DFT results

1. NbSi2C3 (space group I-4m2), neutral Cu interstitial, 30-atom cell: GGA-PBEsol density of states within about 0.4 eV of the Fermi level 0.382 states/eV per atom
2. Pt$_2$HgTe$_3$ (space group P-3m1): WC density of states within about 0.4 eV of the Fermi level 0.257 states/eV per atom
3. Si$_4$C$_3$Ge (space group Pm), Ga$_{Si}$ (next to 4 C), 1 in 16: PW91 density of states within about 0.4 eV of the Fermi level 0.075 states/eV per atom
4. AlSb (space group P1), neutral Al-on-Sb antisite (site 1 of 5), 30-atom cell: GGA-PBE density of states within about 0.4 eV of the Fermi level 0.461 states/eV per atom
5. NbSiC$_2$ (space group P6$_3$mc): GGA-PBEsol density of states within about 0.4 eV of the Fermi level 0.402 states/eV per atom
6. In$_2$BAs$_3$ (space group P3m1), under +3% of biaxial strain in the (0001) plane (on the ordered crystal's own axes): GGA-PBE density of states within about 0.4 eV of the Fermi level 0.087 states/eV per atom
7. Pd5CaSe (space group P4/mmm): GGA-PBEsol density of states within about 0.4 eV of the Fermi level 0.366 states/eV per atom
8. Zr$_6$CuBi$_2$ (space group P-62m): PW91 density of states within about 0.4 eV of the Fermi level 0.824 states/eV per atom
9. Heusler MnNi$_2$Si, neutral Mn$_{Si}$, 32-atom cell: GGA-PBEsol density of states within about 0.4 eV of the Fermi level 0.728 states/eV per atom, spin polarisation near the Fermi level -30.80 %, net spin moment of the cell 34.27 μB, largest spin moment on one atom 3.462 μB
10. theta-TaN: WC density of states within about 0.4 eV of the Fermi level 0.058 states/eV per atom
11. YRh2 (space group Fd-3m), La substituting for Y, 25% La: DFT-LDA density of states within about 0.4 eV of the Fermi level 0.687 states/eV per atom
12. half-Heusler NiMnSb (space group F-43m), Ge substituting for Sb, 25% Ge: GGA-PBEsol density of states within about 0.4 eV of the Fermi level 0.311 states/eV per atom, spin polarisation near the Fermi level 69.03 %, net spin moment of the cell 15 μB, largest spin moment on one atom 3.564 μB
13. TaNbCN (space group P3m1), P substituting for C, 25% P: SCAN density of states within about 0.4 eV of the Fermi level 0.377 states/eV per atom
14. NbWS$_2$Se$_2$ (space group P-6m2), neutral V$_{W}$, 24-atom cell: PBE+D3(BJ) density of states within about 0.4 eV of the Fermi level 0.733 states/eV per atom
15. δ-AuSn: rev-vdW-DF2 density of states within about 0.4 eV of the Fermi level 0.348 states/eV per atom
16. C15 MgZn$_2$ (space group Fd-3m), Hf$_{Mg}$, 1 in 8: revPBE density of states within about 0.4 eV of the Fermi level 0.337 states/eV per atom
17. NbSSe (space group P-6m2), As$_{Se}$, 1 in 8: DFT-LDA (remark: doubtful) density of states within about 0.4 eV of the Fermi level 0.741 states/eV per atom
18. HfNbTi2O8 (space group P1), neutral Nb-on-Ti antisite (site 1 of 2), 36-atom cell: GGA-PBEsol (remark: doubtful) density of states within about 0.4 eV of the Fermi level 0.235 states/eV per atom
19. ZrTi3N4 (space group Pm-3m): rev-vdW-DF2 density of states within about 0.4 eV of the Fermi level 0.433 states/eV per atom
20. NiPtCo2Al8 (space group P422): GGA-PBE density of states within about 0.4 eV of the Fermi level 0.505 states/eV per atom, energy of mixing from PtCoAl4 and NiCoAl4 in the I422 structure -1.527 meV/atom
21. Sr$_2$NbTiO$_6$ (space group P4/mmm): r²SCAN density of states within about 0.4 eV of the Fermi level 0.209 states/eV per atom
22. NbMoCN (space group P3m1), W$_{Nb}$, 1 in 9: GGA-PBE density of states within about 0.4 eV of the Fermi level 0.310 states/eV per atom
23. WMoAl10 (space group P312), neutral Al vacancy (site 5 of 5), 36-atom cell: SCAN density of states within about 0.4 eV of the Fermi level 0.264 states/eV per atom
24. ThCr2Si2-type BaRh$_2$As$_2$, Al$_{As}$, 1 in 10: r²SCAN density of states within about 0.4 eV of the Fermi level 0.602 states/eV per atom